* InI (indium(I) iodide), film with its surfaces parallel to the (001) planes, about 12 Å thick, with K for the outermost In: HSEsol ionization potential (IP) 4.82 eV
* Ta<sub>2</sub>W<sub>2</sub>Mo (010) in No. 8, 4.5 Å film: WC vacuum work function 4.65 eV